DFT results

the splitting of surface-bound Ta(CH₃)₂(NH)Cl into surface-bound Ta(CH₃)₂Cl and NH on the nitrogen-terminated (101̄1) face of the epsilon phase of TaN was studied in rev-vdW-DF2, where its breaking Ta-N bond distance at the TS equals 2.60 Å, its rigid-slab imaginary frequency at the first-order saddle point, given as a positive number equals 203 cm-1, its net atomic Bader charges summed over the adsorbate in the transition state equals -0.69 e and its ZPE correction to Ea,fwd equals -0.03 eV.